Simulation summary

Ag7Au2 (space group P-62m, #189), platinum at the silver position (PtAg) (11-fold site), 1 out of 21 by vdW-DF2 (remark: doubtful: it includes the strain energy of another functional's geometry) → substitution energy -0.10 eV
CF2Ti2 MXene, atomically thin sheet, 1L by DFT (LDA) (remark: doubtful: it includes the strain energy of another functional's geometry) → formation energy -2.36 eV/atom
AuHTe (space group P-1, #2) by rVV10 → lattice constant a 4.118 Å, lattice constant b 6.586 Å, lattice constant c 6.672 Å
ScNi4As2 (space group P42/mnm), neutral Ni vacancy, 28-atom cell by DFT-PBEsol → density of states within about 0.4 eV of the Fermi level 0.744 states/eV per atom
Al5As7In3P (space group R3m, #160) by DFT-r2SCAN → theoretical widest gap near the Fermi level 1.137 eV, theoretical gap between filled and empty levels 1.137 eV
CaLa2Mg (space group P4mm, #99), (110) surface plane, 5.2 Å thick by BEEF-vdW → work function 2.93 eV
FePPdPt4 (space group P4/mmm, #123), neutral platinum antisite on the palladium site (PtPd), 28-site supercell, all Δμ = 0 relative to the elemental phases by GAM (remark: not the ground state; doubtful: it includes the strain energy of another functional's geometry) → formation energy -0.08 eV
Ba2AuCuAs2 (space group P-6m2), (11-20) surface, 11.0 Å film by DFT-r2SCAN → mean distance to the nearest neighbour 2.724 Å, distance between the film's outermost nuclei 9.448 Å, shortest distance between two atoms 2.366 Å